First-principles data

GaCu₂Ni₃ (010) in Cmmm, 10.9 Å thin film
functional: HSE06
remark: doubtful: it includes the strain energy of another functional's geometry
specific surface energy: 1.83 J/m^2

MgBa₂SeO₆ (110) in Fm3̄m, 11.2 Å thin film
functional: HSE06
ionisation energy: 6.38 eV

TiAuZn2 in Fm-3m
functional: PBEsol
remark: without LO-TO splitting
highest Γ-point phonon frequency: 242 cm^-1

ordered In₀.₅Ga₀.₅P₀.₅Sb₀.₅ in Cm
functional: HSE06
calculated VBM–CBM gap: 0.37 eV